Simulation summary

The recoil ejection of Cl from the surface of initially clean Si(100)-p(2×2) (asymmetric dimers) with 0.8 HCl/nm² added (primary knock-on atom Cl in the topmost position, 1 Cl–Si bond to the slab, directed along the normal toward vacuum, 1.18 nm² cell, 0 K) was studied in r²SCAN+rVV10 on r²SCAN geometries (remark: the same calculation in r2SCAN missed its lab check on differences between elements' cohesive energies), where its neutral Cl removal energy at frozen geometry equals 4.20 eV.